According to GGA-PBE, the (010) surface of In2GaP2As (Imm2) (4.2 Å film) has a conduction band minimum below the vacuum level of 3.87 eV.

According to LDA (VWN), a (100)-oriented surface of Hg2In (I4/mmm) (5.5 Å thin film) (remark: doubtful: it includes the strain energy of another functional's geometry) has a γ_surf of 0.61 J m-2.

According to PET-OMat-S (machine-learned potential), a (11-20)-oriented surface of AlTaCSi (R3m) (9.2 Å thin film) has a γ_surf of 1.70 J m-2.

At the r²SCAN level, a (100)-oriented surface of HfSiO4 (hafnium(IV) silicate) (P-42_1m) (6.7 Å thin film) shows a conduction band minimum below the vacuum level of 4.12 eV.

According to revPBE, the (010) surface of Ni2GeSi (Pmc21) (5.6 Å film) has an E_vac − EF of 4.00 eV.

At the LDA level, a (11-20)-oriented surface of Cd2PCl (P3m1) (4.3 Å thin film) shows a conduction band minimum below the vacuum level of 4.17 eV.

At the GGA-PBEsol level, a (110)-oriented surface of fluorite-type Al2Cu (Fm-3m) (12.2 Å thin film) (remark: doubtful) shows a mean density of states in a window of roughly ±0.2 eV centred on EF of 0.343 states/eV per atom.

At the LDA level, a neutral Al-on-Y antisite in YAl2N3 (P-3m1) (24-atom cell, from the pure elements) (remark: doubtful: it includes the strain energy of another functional's geometry) shows a formation enthalpy of 1.20 eV.

According to BLYP, a (001)-oriented surface of InI (indium monoiodide) (Cmcm) (14.1 Å thin film) has an ionization potential (IP) of 4.92 eV.

According to PBE+D3(BJ), a sheet of InGaSeTe (R3m) (2 layers) (remark: doubtful) has a conduction band minimum below the vacuum level of 4.53 eV.

At the GGA-PBEsol level, a Bi atom occupying a Si lattice site (Bi_Si) (site 2 of 5) in Si5CGe4 (R3m) (substitution level 1/15) shows a substitution energy E_sub of 1.45 eV.

At the PET-OMAD-S (machine-learned potential) level, ZnCd7S4Se3Te (Pm) shows a bulk modulus B of 55 GPa.

At the MEAM (force field) level, a (110)-oriented surface of PtAl (P4/mmm) (13.7 Å thin film) (remark: doubtful) shows a γ_surf of 1.85 J m-2.

According to rev-vdW-DF2, a 2D form of MnFeCl4 (C2/m) (1-layer slab) has a formation energy of -0.93 eV/atom.

At the r²SCAN level, a (001)-oriented surface of zabuyelite (dilithium carbonate) (11.2 Å thin film) shows a conduction band minimum below the vacuum level of 0.69 eV.

According to SevenNet-0+D3(BJ) (machine-learned potential), the (10-10) surface of wurtzite BP (P63mc) (8.3 Å film) has a γ_surf of 1.58 J m-2.

According to r2SCAN+D3(BJ), a Sb atom occupying a Te lattice site (Sb_Te) in Hf2SSe2Te (P3m1) (substitution level 1/4) has a mean density of states in a window of roughly ±0.4 eV centred on EF of 0.171 states/eV per atom.

At the MACE-MPA-0 (machine-learned potential) level, a (11-20)-oriented surface of AuInTe2 (P3m1) (9.1 Å thin film) shows a γ_surf of 0.18 J m-2.

According to PBEsol+D3, a neutral Te vacancy (V_Te) (6-fold site) in a sheet of Sb4S3SeTe2 (20-atom supercell) has a calculated HOMO-LUMO gap of 0.000 eV.

At the PBE+D3(BJ) level, a 2D form of GaSbTe3 (R3m) (1-layer slab) (remark: doubtful) shows an E_vac − EF of 4.55 eV.

At the HSE03 level, a (100)-oriented surface of N-melilite La2Si3N4O3 (7.8 Å thin film) shows a calculated min. direct gap of 2.549 eV.

According to HSE, Zn4Se3S (P-43m) (remark: doubtful: it includes the strain energy of another functional's geometry) has an energy of mixing ΔE_mix (reference states: ZnSe and ZnS, both in space group F-43m) of 6.271 meV atom⁻¹.

According to r2SCANh, TaNbBr5Cl3 (P1) (remark: doubtful: it includes the strain energy of another functional's geometry) has an energy of mixing ΔE_mix (reference states: Nb2Br5Cl3 and Ta2Br5Cl3, both in space group Cm) of -3.892 meV atom⁻¹.

At the revPBE level, a (100)-oriented surface of PdAg3 (I4/mmm) (4.1 Å thin film) shows an E_vac − EF of 4.43 eV.

According to PBE+D3(BJ), a (11-20)-oriented surface of Al4P3As (R3m) (9.8 Å thin film) (remark: doubtful: it includes the strain energy of another functional's geometry) has a γ_surf of 1.08 J m-2.

According to GGA-PBEsol, the (010) surface of Zr3CN2 (Immm) (6.9 Å film) has a γ_surf of 1.66 J m-2.

According to GGA-PBE, MoWO6 (P4mm) (remark: doubtful) has a unit-cell parameter c of 4.107 Å.

According to TPSS, Sr5P3O12 (P-1) has a mean density of states in a window of roughly ±0.4 eV centred on EF of 0.095 states/eV per atom.

According to r²SCAN, a neutral Zr vacancy (V_Zr) (site 4 of 4) in HfZr7N8 (C2/m) (32-atom supercell) has a mean density of states in a window of roughly ±0.4 eV centred on EF of 0.269 states/eV per atom.

According to GGA-PBE, a neutral Ge vacancy (V_Ge) in ZnGeNAs (P3m1) (36-atom host supercell, chemical potentials taken from the elemental phases) has a formation enthalpy of 2.73 eV.

At the GGA-PBE level, Co2PtPd (Pmmm) shows an a-axis lattice constant of 2.678 Å, a b-axis length of 3.732 Å, a unit-cell parameter c of 5.364 Å, a mass density of 12.99 g/cm^3, an average nearest-neighbour interatomic distance of 2.650 Å and a minimum interatomic distance of 2.641 Å.

According to PBE0@PBE, a (110)-oriented surface of Mg2SO (P4/mmm) (9.7 Å thin film) has an ionization potential (IP) of 6.98 eV.